hexagonal Bi1 C2 S1 Zr4 in P-6m2, #187 was studied in r2SCAN, where its plasma energy equals 4.23 eV, its rms Fermi velocity ⟨v_F²⟩^(1/2) equals 6.20 ×10⁵ m/s, its ρ_0 × λ equals 18.1 ×10⁻¹⁶ Ω m², its minimum plasma frequency equals 2.31 eV, its plasma frequency along the direction where it is highest equals 4.91 eV and its ρλ along the most favorable axis equals 13.8 ×10⁻¹⁶ Ω m².
orthorhombic scandium arsenide (Sc5As3) in Pnma, #62 was studied in r2SCAN, where its plasma energy equals 1.33 eV, its rms Fermi velocity ⟨v_F²⟩^(1/2) equals 1.42 ×10⁵ m/s, its ρ_0 × λ equals 42.5 ×10⁻¹⁶ Ω m², its minimum plasma frequency equals 1.16 eV, its plasma frequency along the direction where it is highest equals 1.48 eV and its ρλ along the most favorable axis equals 36.2 ×10⁻¹⁶ Ω m².